Simulation summary

BiF5Sr (Immm)
functional: DFT-PBEsol
energy of formation: -3.0 eV per atom

Cd3HgS2Te2 (Pm)
functional: PBEsol+D3(BJ)
remark: doubtful: it includes the strain energy of another functional's geometry
energy of formation: -0.3 eV per atom

BGaV4 (P4/mcc)
functional: BLYP
remark: doubtful: it includes the strain energy of another functional's geometry
energy of formation: -0.2 eV per atom

Br5ClCs2Zr (I4mm)
functional: PET-OMAD-S (machine-learned potential)
energy of formation: -1.9 eV per atom

In2O7Ti2 (C2/m)
functional: DFT-r2SCAN
energy of formation: -2.7 eV per atom

AuCuI6Rb2 (I4/mmm)
functional: DFT-HSE06
energy of formation: -0.8 eV per atom

ScSe4 (P4/mcc)
functional: rSCAN
remark: doubtful: it includes the strain energy of another functional's geometry
energy of formation: -0.9 eV per atom

CdMgSe5Zn3 (Imm2)
functional: DFT-r2SCAN
energy of formation: -0.9 eV per atom

AlCo3Nb2 (P4/mmm)
functional: DFT (LDA)
remark: doubtful: it includes the strain energy of another functional's geometry
energy of formation: -0.3 eV per atom

Ba4Sb5Sn2 (P2/m)
functional: DFT-HSE06
remark: doubtful: it includes the strain energy of another functional's geometry
energy of formation: -0.8 eV per atom

Al4SSe5 (C2/m)
functional: PET-OMAD-S (machine-learned potential)
energy of formation: -0.8 eV per atom

CInTi2 (R-3m)
functional: DFT-r2SCAN
energy of formation: -0.8 eV per atom

CuGaS6Ti2 (R3)
functional: WC
remark: doubtful: it includes the strain energy of another functional's geometry
energy of formation: -1.0 eV per atom

Al2CS (I-42d)
functional: DFT-PBEsol
energy of formation: -0.6 eV per atom

InYZn (Imm2)
functional: PET-MAD-S 1.6 (machine-learned potential)
energy of formation: -0.6 eV per atom

C4Cr2NbTa (R-3m), R-3m order with 20% unlike pairs
functional: PET-OMat-S (machine-learned potential)
energy of formation: -0.2 eV per atom

AlB2-type NbB2 (P6/mmm)
functional: DFT (LDA)
energy of formation: -0.8 eV per atom
experiment: formation enthalpy = -251.2 kJ/mol (298 K)

CoGe2 (Cmce)
functional: PET-OMat-S (machine-learned potential)
energy of formation: -0.2 eV per atom

AgIn4Ni2 (R-3m)
functional: BEEF-vdW
energy of formation: 0.0 eV per atom

AgAu2Cu2Ni3 (R3m)
functional: DFT (LDA)
remark: doubtful: it includes the strain energy of another functional's geometry
energy of formation: 0.1 eV per atom

YGaO3 (Pm-3m)
functional: DFT-PBEsol
energy of formation: -2.5 eV per atom

Ag2PdY3 (P4/mmm)
functional: PET-OMat-S (machine-learned potential)
energy of formation: -0.5 eV per atom

Au3BaMg2 (P4/mmm)
functional: DFT-HSE06
energy of formation: -0.5 eV per atom

C2Ge2Sn (C2/m)
functional: SOGGA
remark: doubtful: it includes the strain energy of another functional's geometry
energy of formation: 0.6 eV per atom

Ag2GaSbSe4 (Aem2)
functional: DFT-PBEsol
energy of formation: -0.2 eV per atom

As2Br2OSe (Pm)
functional: rev-vdW-DF2
energy of formation: -0.6 eV per atom

SeSnTa2Te5 (Cm)
functional: DFT-HSE06
remark: doubtful: it includes the strain energy of another functional's geometry
energy of formation: -0.4 eV per atom

Zn4Cu3 (I4/mmm)
functional: PET-OMat-S (machine-learned potential)
energy of formation: -0.1 eV per atom

Ta3MoN2 (P-3m1), P-3m1 order with 12% unlike pairs
functional: PET-OMAD-S (machine-learned potential)
energy of formation: -0.8 eV per atom

Ti5Ir6Cu (Immm)
functional: BEEF-vdW
remark: doubtful: it includes the strain energy of another functional's geometry
energy of formation: -0.8 eV per atom

AlMnSSb (R3m)
functional: DFT (LDA)
remark: not the ground state; doubtful: it includes the strain energy of another functional's geometry
energy of formation: -0.1 eV per atom

Ga3Te4 (C2/m)
functional: DFT-HSE06
remark: doubtful: it includes the strain energy of another functional's geometry
energy of formation: -0.3 eV per atom